copper antimony disulphide (CuSbS<sub>2</sub>) in Pnma, at 3 GPa
functional: M08-HX
strong optical absorption onset E<sub>onset</sub> at 10 μm⁻¹: 4.658 eV
R(589 nm): 23.07 %
n at 589 nm: 2.848
extinction coefficient at 589 nm: 0.000
n at 193 nm: 3.016
extinction coefficient at 193 nm: 2.125

antifluorite dimagnesium germanide in Fm-3m, -1% uniaxial strain along [001]
functional: LDA
strong optical absorption onset E<sub>onset</sub> at 10 μm⁻¹: 1.626 eV
R(589 nm): 52.12 %
n at 589 nm: 5.813
extinction coefficient at 589 nm: 1.463
n at 193 nm: 0.424
extinction coefficient at 193 nm: 2.097
experiment: unstrained Mg2Ge (Fm-3m): refractive index = 3.9 (at 550 nm, approximate value)

CuNaSe in Cmme, -1% biaxial strain in the (001) plane
functional: HSE06
strong optical absorption onset E<sub>onset</sub> at 10 μm⁻¹: 4.015 eV
R(589 nm): 15.34 %
n at 589 nm: 2.288
extinction coefficient at 589 nm: 0.000
n at 193 nm: 1.964
extinction coefficient at 193 nm: 1.529

ordered SrMgSi<sub>0.5</sub>Ge<sub>0.5</sub> in Pmc2<sub>1</sub>, on the lattice of Ba2Mg2SiGe
functional: HSE06
strong optical absorption onset E<sub>onset</sub> at 10 μm⁻¹: 1.435 eV
R(589 nm): 53.42 %
n at 589 nm: 4.904
extinction coefficient at 589 nm: 2.693
n at 193 nm: 0.699
extinction coefficient at 193 nm: 1.694

CdPb<sub>3</sub>Se<sub>4</sub> in I4/mmm
functional: TM
strong optical absorption onset E<sub>onset</sub> at 10 μm⁻¹: 1.598 eV
R(589 nm): 55.05 %
n at 589 nm: 5.550
n at 193 nm: 1.297
extinction coefficient at 193 nm: 1.672

bismuth(III) phosphate (BiPO<sub>4</sub>) in I4<sub>1</sub>/amd
functional: PBEsol
strong optical absorption onset E<sub>onset</sub> at 10 μm⁻¹: 4.611 eV
R(589 nm): 13.68 %
n at 589 nm: 2.174
extinction coefficient at 589 nm: 0.000
n at 193 nm: 2.302
extinction coefficient at 193 nm: 1.361

Cl<sub>6</sub>Mg<sub>2</sub>Pb in P-31m, +1.12% shear strain between [1-100] and [11-20]
functional: HSE06
strong optical absorption onset E<sub>onset</sub> at 10 μm⁻¹: 5.350 eV
R(589 nm): 8.815 %
n at 589 nm: 1.845
extinction coefficient at 589 nm: 0.000
n at 193 nm: 2.337
extinction coefficient at 193 nm: 0.645

AgBr<sub>2</sub>Cl<sub>2</sub>Cs<sub>2</sub>Li in Pmm2
functional: CAM-B3LYP
strong optical absorption onset E<sub>onset</sub> at 10 μm⁻¹: 7.945 eV
R(589 nm): 5.828 %
n at 589 nm: 1.636
extinction coefficient at 589 nm: 0.000
n at 193 nm: 1.796
extinction coefficient at 193 nm: 0.000

Al<sub>2</sub>Cl<sub>2</sub>SSe in Pm, +2.4% uniaxial strain along [010]
functional: QSGW
strong optical absorption onset E<sub>onset</sub> at 10 μm⁻¹: 6.893 eV
R(589 nm): 9.184 %
n at 589 nm: 1.870
extinction coefficient at 589 nm: 0.000
n at 193 nm: 2.350
extinction coefficient at 193 nm: 0.017

Hf<sub>2</sub>O<sub>6</sub>PbSr in Imm2, +0.75% biaxial strain in the (100) plane
functional: HSE06
strong optical absorption onset E<sub>onset</sub> at 10 μm⁻¹: 5.107 eV
R(589 nm): 12.87 %
n at 589 nm: 2.119
extinction coefficient at 589 nm: 0.000
n at 193 nm: 2.930
extinction coefficient at 193 nm: 0.912

As<sub>3</sub>CdCsZn<sub>3</sub> in Pmm2
functional: OFR2
strong optical absorption onset E<sub>onset</sub> at 10 μm⁻¹: 1.823 eV
R(589 nm): 41.85 %
n at 589 nm: 4.492
extinction coefficient at 589 nm: 0.860
n at 193 nm: 0.869
extinction coefficient at 193 nm: 2.012

ordered GeTe<sub>0.5</sub>S<sub>1.5</sub> in C2, +1% uniaxial strain along [010], other dimensions held
functional: HSE06
strong optical absorption onset E<sub>onset</sub> at 10 μm⁻¹: 3.197 eV
R(589 nm): 19.55 %
n at 589 nm: 2.585
extinction coefficient at 589 nm: 0.000
n at 193 nm: 2.038
extinction coefficient at 193 nm: 1.733

cubic inverse perovskite Ca<sub>3</sub>GeO, +1% biaxial strain in the (001) plane
functional: r2SCAN
strong optical absorption onset E<sub>onset</sub> at 10 μm⁻¹: 1.115 eV
R(589 nm): 35.16 %
n at 589 nm: 3.333
extinction coefficient at 589 nm: 1.336
n at 193 nm: 1.169
extinction coefficient at 193 nm: 1.427

selenium(IV) oxide (SeO<sub>2</sub>) in Pmc2<sub>1</sub>, +1% biaxial strain in the (010) plane
functional: r²SCAN+D3(BJ)
strong optical absorption onset E<sub>onset</sub> at 10 μm⁻¹: 4.426 eV
R(589 nm): 13.53 %
n at 589 nm: 2.164
extinction coefficient at 589 nm: 0.000
n at 193 nm: 2.169
extinction coefficient at 193 nm: 1.447
experiment: unstrained SeO2 (P42/mbc): refractive index = 1.76 (at 589 nm)

BaP<sub>3</sub> in P2<sub>1</sub>/c
functional: r2SCAN
strong optical absorption onset E<sub>onset</sub> at 10 μm⁻¹: 2.086 eV
R(589 nm): 36.74 %
n at 589 nm: 4.008
extinction coefficient at 589 nm: 0.515
n at 193 nm: 1.894
extinction coefficient at 193 nm: 2.046

boron nitride (BN) in F-43m
functional: RS-DDH
strong optical absorption onset E<sub>onset</sub> at 10 μm⁻¹: 11.08 eV
R(589 nm): 11.41 %
n at 589 nm: 2.020
extinction coefficient at 589 nm: 0.000
n at 193 nm: 2.173
extinction coefficient at 193 nm: 0.000
experiment: refractive index = 2.117 (cubic (zincblende), at 589 nm, 300 K)